First-principles data

Q: What does rev-vdW-DF2 give for atomic H adsorbed on Al-terminated γ-TiAl(110) precovered with 10.2 CH3 per nm² (1.37 nm² cell) (remark: the surface itself rearranges; the layer rearranges into a lower form than its reference; may include a further rebuilding of the surface)?
A: The shortest H–Ti bond length between adsorbate and surface is 1.87 Å and the shortest H–Al bond length between adsorbate and surface is 1.93 Å.